At the r2SCAN level, Mg₅RhAg in P4/mmm shows a states at the Fermi level per eV per atom of its element (Rh 4d) of 0.36 and a states at the Fermi level per eV per atom of its element (Ag 4d) of 0.022. At the r2SCAN level, ScCu2Zn4 in I4/mmm shows a states at the Fermi level per eV per atom of its element (Sc 3d) of 0.84, a states at the Fermi level per eV per atom of its element (Cu 3d) of 0.090 and a states at the Fermi level per eV per atom of its element (Zn 3d) of 0.008. At the r2SCAN level, Sc2ZrCu3Al3 in Amm2 shows a states at the Fermi level per eV per atom of its element (Sc 3d) of 0.79, a states at the Fermi level per eV per atom of its element (Zr 4d) of 1.05, a states at the Fermi level per eV per atom of its element (Cu 3d) of 0.093 and a states at the Fermi level per eV per atom of its element (Al 3p) of 0.30. At the r2SCAN level, Sr₃Ga₄Ge₂ in C2/m shows a states at the Fermi level per eV per atom of its element (Sr 4d) of 0.40, a states at the Fermi level per eV per atom of its element (Ga 4s) of 0.017, a states at the Fermi level per eV per atom of its element (Ga 4p) of 0.21, a states at the Fermi level per eV per atom of its element (Ge 4s) of 0.016 and a states at the Fermi level per eV per atom of its element (Ge 4p) of 0.15. At the r2SCAN level, Mg2ZrRh4Ga in P4/mmm shows a states at the Fermi level per eV per atom of its element (Zr 4d) of 0.24, a states at the Fermi level per eV per atom of its element (Rh 4d) of 0.23, a states at the Fermi level per eV per atom of its element (Ga 4s) of 0.008 and a states at the Fermi level per eV per atom of its element (Ga 4p) of 0.22. At the r2SCAN level, Ca₃Al₄Si₂ in C2/m shows a states at the Fermi level per eV per atom of its element (Ca 3d) of 0.38, a states at the Fermi level per eV per atom of its element (Al 3p) of 0.26 and a states at the Fermi level per eV per atom of its element (Si 3p) of 0.13. At the r2SCAN level, Mg₅Zn₂Ga₅ in C2/m shows a states at the Fermi level per eV per atom of its element (Zn 3d) of 0.013, a states at the Fermi level per eV per atom of its element (Ga 4s) of 0.083 and a states at the Fermi level per eV per atom of its element (Ga 4p) of 0.51. At the r2SCAN level, LaY₃Ag₄ in P4/mmm shows a states at the Fermi level per eV per atom of its element (La 5d) of 0.91, a states at the Fermi level per eV per atom of its element (La 4f) of 0.13, a states at the Fermi level per eV per atom of its element (Y 4d) of 0.85 and a states at the Fermi level per eV per atom of its element (Ag 4d) of 0.058. At the r2SCAN level, Y₂GaSn in Amm2 shows a states at the Fermi level per eV per atom of its element (Y 4d) of 0.98, a states at the Fermi level per eV per atom of its element (Ga 4s) of 0.010, a states at the Fermi level per eV per atom of its element (Ga 4p) of 0.31, a states at the Fermi level per eV per atom of its element (Sn 5s) of 0.007 and a states at the Fermi level per eV per atom of its element (Sn 5p) of 0.18. At the r2SCAN level, Sc₃InB₄ in Pmmm shows a states at the Fermi level per eV per atom of its element (Sc 3d) of 0.68, a states at the Fermi level per eV per atom of its element (In 5s) of 0.019, a states at the Fermi level per eV per atom of its element (In 5p) of 0.18 and a states at the Fermi level per eV per atom of its element (B 2p) of 0.13. According to r2SCAN, CaYRhGe₂ in C2/m has a states at the Fermi level per eV per atom of its element (Ca 3d) of 0.27, a states at the Fermi level per eV per atom of its element (Y 4d) of 0.54, a states at the Fermi level per eV per atom of its element (Rh 4d) of 0.47, a states at the Fermi level per eV per atom of its element (Ge 4s) of 0.016 and a states at the Fermi level per eV per atom of its element (Ge 4p) of 0.29. According to r2SCAN, IrZn₃ in I4/mmm has a states at the Fermi level per eV per atom of its element (Ir 5d) of 0.43 and a states at the Fermi level per eV per atom of its element (Zn 3d) of 0.008. At the r2SCAN level, La₃ScP₅ in P6₃/mcm shows a states at the Fermi level per eV per atom of its element (La 5d) of 0.075, a states at the Fermi level per eV per atom of its element (La 4f) of 0.058, a states at the Fermi level per eV per atom of its element (Sc 3d) of 0.099 and a states at the Fermi level per eV per atom of its element (P 3p) of 0.37. According to r2SCAN, SrRuSn4 in I4/mcm has a states at the Fermi level per eV per atom of its element (Sr 4d) of 0.33, a states at the Fermi level per eV per atom of its element (Ru 4d) of 0.66, a states at the Fermi level per eV per atom of its element (Sn 5s) of 0.035 and a states at the Fermi level per eV per atom of its element (Sn 5p) of 0.21. At the r2SCAN level, HfFe₄Ga in F4̄3m shows a states at the Fermi level per eV per atom of its element (Hf 5d) of 0.73, a states at the Fermi level per eV per atom of its element (Fe 3d) of 0.88, a states at the Fermi level per eV per atom of its element (Ga 4s) of 0.034 and a states at the Fermi level per eV per atom of its element (Ga 4p) of 0.27. According to r2SCAN, YZn₂Ge₂ in Cmcm has a states at the Fermi level per eV per atom of its element (Y 4d) of 0.45, a states at the Fermi level per eV per atom of its element (Zn 3d) of 0.005, a states at the Fermi level per eV per atom of its element (Ge 4s) of 0.020 and a states at the Fermi level per eV per atom of its element (Ge 4p) of 0.28. At the r2SCAN level, NiIn₄ in Im3̄m shows a states at the Fermi level per eV per atom of its element (Ni 3d) of 0.63, a states at the Fermi level per eV per atom of its element (In 5s) of 0.075 and a states at the Fermi level per eV per atom of its element (In 5p) of 0.42. According to r2SCAN, Sr₈Mn₂PtN₈ in C2/m has a states at the Fermi level per eV per atom of its element (Sr 4d) of 0.15, a states at the Fermi level per eV per atom of its element (Mn 3d) of 0.96, a states at the Fermi level per eV per atom of its element (Pt 5d) of 0.81 and a states at the Fermi level per eV per atom of its element (N 2p) of 0.41. At the r2SCAN level, K₂Ni₂PuS₄ in C2/m shows a states at the Fermi level per eV per atom of its element (Ni 3d) of 0.70, a states at the Fermi level per eV per atom of its element (Pu 6d) of 0.13, a states at the Fermi level per eV per atom of its element (Pu 5f) of 2.01 and a states at the Fermi level per eV per atom of its element (S 3p) of 0.096. At the r2SCAN level, Ru₄Al₃B₂ in P4/mmm shows a states at the Fermi level per eV per atom of its element (Ru 4d) of 0.42, a states at the Fermi level per eV per atom of its element (Al 3p) of 0.068 and a states at the Fermi level per eV per atom of its element (B 2p) of 0.11. According to r2SCAN, YbSn in P4/mmm has a states at the Fermi level per eV per atom of its element (Yb 5d) of 0.28, a states at the Fermi level per eV per atom of its element (Yb 4f) of 0.49, a states at the Fermi level per eV per atom of its element (Sn 5s) of 0.065 and a states at the Fermi level per eV per atom of its element (Sn 5p) of 0.33. According to r2SCAN, Tc₂H in P3̄m1 has a states at the Fermi level per eV per atom of its element (Tc 4d) of 0.72 and a states at the Fermi level per eV per atom of its element (H 1s) of 0.017. At the r2SCAN level, Mg₂Ag₅Au in Pbam shows a states at the Fermi level per eV per atom of its element (Ag 4d) of 0.042 and a states at the Fermi level per eV per atom of its element (Au 5d) of 0.064. According to r2SCAN, NbMnGa in Imma has a states at the Fermi level per eV per atom of its element (Nb 4d) of 0.45, a states at the Fermi level per eV per atom of its element (Mn 3d) of 0.37, a states at the Fermi level per eV per atom of its element (Ga 4s) of 0.012 and a states at the Fermi level per eV per atom of its element (Ga 4p) of 0.11. According to r2SCAN, CuAu₆Ga in I4/mmm has a states at the Fermi level per eV per atom of its element (Cu 3d) of 0.083, a states at the Fermi level per eV per atom of its element (Au 5d) of 0.080, a states at the Fermi level per eV per atom of its element (Ga 4s) of 0.12 and a states at the Fermi level per eV per atom of its element (Ga 4p) of 0.37. At the r2SCAN level, NbWB₃ in Cmcm shows a states at the Fermi level per eV per atom of its element (Nb 4d) of 0.54, a states at the Fermi level per eV per atom of its element (W 5d) of 0.69 and a states at the Fermi level per eV per atom of its element (B 2p) of 0.080. At the r2SCAN level, Ba₁₆Pt₃Ag₅ in Cm shows a states at the Fermi level per eV per atom of its element (Ba 5d) of 0.66, a states at the Fermi level per eV per atom of its element (Pt 5d) of 0.044 and a states at the Fermi level per eV per atom of its element (Ag 4d) of 0.013. According to r2SCAN, Y₂NiZn₇ in P4̄m2 has a states at the Fermi level per eV per atom of its element (Y 4d) of 1.18, a states at the Fermi level per eV per atom of its element (Ni 3d) of 0.71 and a states at the Fermi level per eV per atom of its element (Zn 3d) of 0.011. According to r2SCAN, FePd₅As in P4/mmm has a states at the Fermi level per eV per atom of its element (Fe 3d) of 0.78, a states at the Fermi level per eV per atom of its element (Pd 4d) of 0.11, a states at the Fermi level per eV per atom of its element (As 4s) of 0.025 and a states at the Fermi level per eV per atom of its element (As 4p) of 0.19. According to r2SCAN, Ba₂TaO₄ in I4/mmm has a states at the Fermi level per eV per atom of its element (Ba 5d) of 0.35, a states at the Fermi level per eV per atom of its element (Ta 5d) of 1.04 and a states at the Fermi level per eV per atom of its element (O 2p) of 0.053. According to r2SCAN, Hf₄AuSiC₂ in P6̄m2 has a states at the Fermi level per eV per atom of its element (Hf 5d) of 0.59, a states at the Fermi level per eV per atom of its element (Au 5d) of 0.093, a states at the Fermi level per eV per atom of its element (Si 3p) of 0.18 and a states at the Fermi level per eV per atom of its element (C 2p) of 0.091. At the r2SCAN level, Y₃RhZn₂ in Cmmm shows a states at the Fermi level per eV per atom of its element (Y 4d) of 0.66, a states at the Fermi level per eV per atom of its element (Rh 4d) of 0.33 and a states at the Fermi level per eV per atom of its element (Zn 3d) of 0.012.